Formula & Space group & System & Functional & Result \\
\hline
β-As$_2$Te$_3$ & - & temperature: 300 & Boltzmann equation in PET-MAD, on a structure that the potential relaxed and DFT didn't & average phonon broadening relative to mode frequency at 300 K from the BTE with a machine-learning force field 14.29 % \\
Sc$_3$AsTe$_3$ & P2$_1$/m, No. 11 & temperature: 300 & Boltzmann equation in PET-MAD, on a structure that the potential relaxed and DFT didn't & average phonon broadening relative to mode frequency at 300 K from the BTE with a machine-learning force field 1.24 %; κ$_C$/(κ$_P$ + κ$_C$) at 300 K (phonon BTE, ML potential) 3.34 %; MLIP-BTE ratio of four-phonon to total scattering for heat-conducting modes at T = 300 K 4.9 %; phonon mean-free-path at a normalised accumulated thermal conductivity of 0.5 at 300 K (Peierls–Boltzmann equation, ML interatomic potential) 38.9 nm \\
NiSnBr6 & P-31c & temperature: 300 & Boltzmann equation in PET-OMat, on a structure that the potential relaxed and DFT didn't & average phonon broadening relative to mode frequency at 300 K from the BTE with a machine-learning force field 3.08 %; κ$_C$/(κ$_P$ + κ$_C$) at 300 K (phonon BTE, ML potential) 3.92 %; MLIP-BTE ratio of four-phonon to total scattering for heat-conducting modes at T = 300 K 7.5 %; phonon mean-free-path at a normalised accumulated thermal conductivity of 0.5 at 300 K (Peierls–Boltzmann equation, ML interatomic potential) 44.3 nm \\
La$_2$NiTiO$_6$ & R$\bar{3}$, No. 148 & temperature: 300 & Boltzmann equation in PET-OMat, on a structure that the potential relaxed and DFT didn't & average phonon broadening relative to mode frequency at 300 K from the BTE with a machine-learning force field 8.90 % \\
LaFeTeO$_6$ & P$\bar{3}$1c, No. 163 & temperature: 300 & Boltzmann equation in PET-OMat, on a structure that the potential relaxed and DFT didn't & average phonon broadening relative to mode frequency at 300 K from the BTE with a machine-learning force field 1.47 %; κ$_C$/(κ$_P$ + κ$_C$) at 300 K (phonon BTE, ML potential) 4.90 %; MLIP-BTE ratio of four-phonon to total scattering for heat-conducting modes at T = 300 K 4.7 %; phonon mean-free-path at a normalised accumulated thermal conductivity of 0.5 at 300 K (Peierls–Boltzmann equation, ML interatomic potential) 23.2 nm \\
TlAgCdTe$_3$ & Cm, No. 8 & temperature: 300 & Boltzmann equation in PET-MAD, on a structure that the potential relaxed and DFT didn't & average phonon broadening relative to mode frequency at 300 K from the BTE with a machine-learning force field 5.20 %; κ$_C$/(κ$_P$ + κ$_C$) at 300 K (phonon BTE, ML potential) 6.14 %; MLIP-BTE ratio of four-phonon to total scattering for heat-conducting modes at T = 300 K 34.5 %; phonon mean-free-path at a normalised accumulated thermal conductivity of 0.5 at 300 K (Peierls–Boltzmann equation, ML interatomic potential) 55.6 nm \\
LaCu$_7$O$_{12}$ & Im$\bar{3}$, No. 204 & temperature: 300 & Boltzmann equation in PET-OMat, on a structure that the potential relaxed and DFT didn't & average phonon broadening relative to mode frequency at 300 K from the BTE with a machine-learning force field 1.75 %; κ$_C$/(κ$_P$ + κ$_C$) at 300 K (phonon BTE, ML potential) 7.88 %; MLIP-BTE ratio of four-phonon to total scattering for heat-conducting modes at T = 300 K 3.8 %; phonon mean-free-path at a normalised accumulated thermal conductivity of 0.5 at 300 K (Peierls–Boltzmann equation, ML interatomic potential) 40.0 nm \\
V$_3$Si$_2$O$_8$ & P2$_1$/c, No. 14 & temperature: 300, grain: 20 & Boltzmann equation in PET-OMat, on a structure that the potential relaxed and DFT didn't & average phonon broadening relative to mode frequency at 300 K from the BTE with a machine-learning force field 1.00 %; κ$_C$/(κ$_P$ + κ$_C$) at 300 K (phonon BTE, ML potential) 3.00 %; MLIP-BTE ratio of four-phonon to total scattering for heat-conducting modes at T = 300 K 3.0 %; phonon mean-free-path at a normalised accumulated thermal conductivity of 0.5 at 300 K (Peierls–Boltzmann equation, ML interatomic potential) 55.4 nm \\
alpha-MnMoO$_4$ & - & temperature: 300 & Boltzmann equation in PET-OMat, on a structure that the potential relaxed and DFT didn't & average phonon broadening relative to mode frequency at 300 K from the BTE with a machine-learning force field 6.86 %; κ$_C$/(κ$_P$ + κ$_C$) at 300 K (phonon BTE, ML potential) 33.46 %; MLIP-BTE ratio of four-phonon to total scattering for heat-conducting modes at T = 300 K 24.0 %; phonon mean-free-path at a normalised accumulated thermal conductivity of 0.5 at 300 K (Peierls–Boltzmann equation, ML interatomic potential) 9.0 nm \\
CaGeN & P4/nmm, No. 129 & temperature: 300 & Boltzmann equation in PET-MAD, on a structure that the potential relaxed and DFT didn't & average phonon broadening relative to mode frequency at 300 K from the BTE with a machine-learning force field 1.63 %; κ$_C$/(κ$_P$ + κ$_C$) at 300 K (phonon BTE, ML potential) 2.70 %; MLIP-BTE ratio of four-phonon to total scattering for heat-conducting modes at T = 300 K 13.6 %; phonon mean-free-path at a normalised accumulated thermal conductivity of 0.5 at 300 K (Peierls–Boltzmann equation, ML interatomic potential) 11.5 nm \\
Pb$_2$Ti$_3$O$_8$ & C2/m, No. 12 & temperature: 300 & Boltzmann equation in PET-MAD, on a structure that the potential relaxed and DFT didn't & average phonon broadening relative to mode frequency at 300 K from the BTE with a machine-learning force field 8.60 % \\
Cu$_2$CoSiO$_5$ & C2/m, No. 12 & temperature: 300, grain: 50 & Boltzmann equation in PET-OMat, on a structure that the potential relaxed and DFT didn't & average phonon broadening relative to mode frequency at 300 K from the BTE with a machine-learning force field 4.67 %; κ$_C$/(κ$_P$ + κ$_C$) at 300 K (phonon BTE, ML potential) 18.63 %; MLIP-BTE ratio of four-phonon to total scattering for heat-conducting modes at T = 300 K 17.0 %; phonon mean-free-path at a normalised accumulated thermal conductivity of 0.5 at 300 K (Peierls–Boltzmann equation, ML interatomic potential) 24.7 nm \\
GeMoO$_4$ & I4$_1$md, No. 109 & temperature: 300 & Boltzmann equation in PET-OMat, on a structure that the potential relaxed and DFT didn't & average phonon broadening relative to mode frequency at 300 K from the BTE with a machine-learning force field 1.31 %; κ$_C$/(κ$_P$ + κ$_C$) at 300 K (phonon BTE, ML potential) 3.49 %; MLIP-BTE ratio of four-phonon to total scattering for heat-conducting modes at T = 300 K 3.6 %; phonon mean-free-path at a normalised accumulated thermal conductivity of 0.5 at 300 K (Peierls–Boltzmann equation, ML interatomic potential) 41.7 nm \\
Sc$_4$Ga$_2$O & I4/mmm, No. 139 & temperature: 300 & Boltzmann equation in PET-OMat, on a structure that the potential relaxed and DFT didn't & average phonon broadening relative to mode frequency at 300 K from the BTE with a machine-learning force field 1.48 %; κ$_C$/(κ$_P$ + κ$_C$) at 300 K (phonon BTE, ML potential) 3.19 %; MLIP-BTE ratio of four-phonon to total scattering for heat-conducting modes at T = 300 K 12.9 %; phonon mean-free-path at a normalised accumulated thermal conductivity of 0.5 at 300 K (Peierls–Boltzmann equation, ML interatomic potential) 15.6 nm \\